Simulation summary

Ge(100)-(2×1), with one H on each dimer atom, band of the Ge-N stretch of N bonded to two C and Ge (mixed with the skeletal bend at N bonded to two C and Ge; the higher in wavenumber of 2 such; one mode per cell) at the reacting site after the step Ge-H* + Hf(NEtMe)4 → Ge-NEtMe* + HfH(NEtMe)3, 1.3 nm² cell; r2SCAN+rVV10 (remark: the product may have lower forms); harm. freq. 614 1/cm; harmonic frequency ω of the deuterated analog (D for H) 547 1/cm
amorphous InGaZnO4 (cooled at 3 K/ps), Zn atom (with a share of the trapped electrons; neighbours O at 1.94, 2.08 and 2.32 Å; H at 1.75 Å; nearest metal Ga at 2.53 Å; 1.33 Å from the defect) at an O vacancy holding one H (charge -1; as H on metal; the missing O was bonded to 1 In, 1 Ga and 2 Zn; nearest metals Zn at 1.3 Å, Ga at 1.9 Å, Zn at 1.9 Å, In at 2.6 Å and Ga at 3.2 Å); r2SCAN (remark: not checked against measurements; a learned potential made the glass; it may ionize in a larger cell; metals trap two of the electrons, and in HSE06 such forms are almost never as stable as charge +1; without the cell's charged background, about 0.2 eV higher per unit of positive charge; with the core hole its sign may differ); initial-state Zn 1s core-level shift (CLS) from the mean Zn binding energy in the defect-free film 0.93 eV; ΔEB(Zn 1s, initial state) with respect to the same site in the defect-free cell 0.79 eV
Si (silicon) in Fd-3m, W on Si's site at the 90° Shockley partial, Burgers vector 1/6⟨112⟩, line along ⟨110⟩, glide plane (111), core structure: glide set, with the single-period reconstruction, one defect per 15.4 Å of line; r2SCAN; shortest interatomic distance from W in the bulk crystal (charge state 0) 2.44 Å; q_Löwdin(W), bulk, defect charge 0 0.45 e; Hirshfeld-projected atomic moment of tungsten in the bulk for defect charge 0 1.46 μB; ΔV_rel (bulk, q = 0) 6.2 Å³
initially clean, unterminated 4H-SiC(11-20) after adsorbing 7.5 nm⁻² of O, removal of one surface atom as CO2(g), 1.07 nm² supercell; rev-vdW-DF2//r2SCAN+rVV10 (remark: not checked against measurements; a rebuilt layer, which a real surface needn't reach; an upper bound); ΔE_removal at the most favorable site found, with any ligands drawn from the surface 4.76 eV
Si-terminated bare CoSi2(111) surface (outermost trilayer Si-Co-Si), Cl atom (in Cl5W; bonded to W, and to Si of the surface; one of 2 alike) of reacted WCl6 (split into Cl5W (on Co and Si) and Cl (on Si)), surface coverage 0.91 nm⁻²; r2SCAN+rVV10 (remark: other products may be lower); Cl-W bond distance 2.57 Å; distance from adsorbate Cl to the bonded surface Si atom 2.16 Å; height relative to the topmost heavy atom of the surface before adsorption 2.1 Å
amorphous In-Ga-Zn oxide (In:Ga:Zn = 2:3:1), H atom (neighbours Ga at 1.89 Å (which has 4 O), Ga at 1.97 Å (4 O), In at 1.99 Å (5 O); nearest O at 2.42 and 2.46 Å) at interstitial H (charge -1; as H on metal; nearest metals Ga at 1.9 Å, Ga at 2.0 Å, In at 2.0 Å, Zn at 2.6 Å and In at 3.3 Å); LAK on r2SCAN geometries (remark: such values missed their lab check, which had only other elements; a learned potential made the glass; usually not the lowest form at this charge); C_Q (e²qQ/h) of ²H -0.037 MHz; asymmetry parameter η of the electric field gradient tensor 0.58
CdS (cadmium sulphide) in P6_3mc, wurtzite phase, under uniaxial tensile stress in the [10-10] direction; r2SCAN (remark: not checked against measurements; the crystal gives way abruptly); nominal tensile strain at the stress maximum 20.3 %
Zn-Sn co-doped wurtzite GaN with 25% Zn and 25% Sn on the cation sites, fully relaxed, one Ga24Zn12Sn12N48 SQS, lowest unconstrained polarization switching pathway found for 48 f.u.; HSE06 on r2SCAN+rVV10 geometries (remark: not checked against measurements); switching barrier Eb 94.7 meV per formula unit
bare W(110), surface W atom (bonded to H and 10 W, and to C of the adsorbate; level with the adsorbate-free surface's top heavy atom; one of 2 alike) beside intact adsorbed C2H4, coverage 0.88 per nm²; RPBE ΔSCF on r2SCAN+rVV10 geometries (remark: its lab check passed, but had no case like this); EB(W 4f7/2) (EF = 0, calibrated to one experimental line) 31.21 eV; W 4f7/2 binding energy shift relative to the substrate peak -0.18 eV
zincblende Si0.5Ge0.5, Cr_Si, an ordered alloy, charge -1, spin 3/2, about C3v symmetry, nucleus: Cr with 4 Ge at 2.45 to 2.46 Å, part of the defect and with the most spin; DD-PBE0 on HSE06 geometries (remark: may be spin-contaminated); Voronoi spin population of the atom 3.412 electrons
gaseous Mg(OiPr)2, name: diisopropoxomagnesium; binary-encounter-Bethe (BEB) theory on Hartree-Fock orbitals with an ωB97M-V threshold (remark: not checked against measurements); Maxwellian electron-impact ionization rate coefficient at Te = 2 eV 4.6e-16 m³/s; Maxwellian electron-impact ionization rate coefficient at Te = 3 eV 3.8e-15 m³/s; Maxwellian electron-impact ionization rate coefficient at Te = 5 eV 2.6e-14 m³/s; Maxwellian electron-impact ionization rate coefficient at Te = 10 eV 1.4e-13 m³/s
amorphous phase of In-Ga-Zn-O with 3:1:1 cation stoichiometry, O atom (neighbours Ga at 1.85 Å (which has 4 O), In at 2.08 Å (6 O), In at 2.14 Å (5 O), In at 2.59 Å (5 O)), quenched structure 8, no defects, broadening of 1 eV, energy axis shifted so the ZnO peak matches experiment; LAK with a full core hole on r2SCAN geometries (remark: not checked against measurements; a learned potential made the glass); O K-edge absorption cross section at the 1st of 2 peaks 1.17 Mb; oxygen K-edge photoabsorption cross section at peak 2 of 2 0.86 Mb